DFT results

## CuAg (P3m1)
vdW-DF-cx results
density of states within about 0.2 eV of the Fermi level: 0.276 states/eV per atom
mean Fermi velocity: 11.64 10⁵ m/s

## Ta4Nb2N3 (C2/m)
GGA-PBE results
energy of formation: -0.94 eV per atom

## RuCo6Ni (Pm), -0.75% uniaxial strain along [001]
GGA-PBEsol results
net moment: 1.24 μB per atom

## NbSF2 (P4/mmm), -3% biaxial strain in the (001) plane
revPBE results
density of states within about 0.2 eV of the Fermi level: 0.440 states/eV per atom
mean Fermi velocity: 5.183 10⁵ m/s
energy relative to the unstrained cell: 31.73 meV/atom
mean in-plane stress, positive in tension: -9.010 GPa